{"compound": "model SiOCH: methylated a-SiO2, 2.8 Si-CH3 nm⁻², 1.4 OH nm⁻²", "system": "(dimethylamino)dimethyl(3,3,3-trifluoropropyl)silane adsorbed, 1.45 nm² supercell", "method": "HSE06-D3(BJ)//r2SCAN+rVV10", "remark": "not checked against measurements; one patch of a glass that a learned potential made; the slab may have a lower form", "adsorption energy of the intact molecule, negative when bound [eV]": -0.96}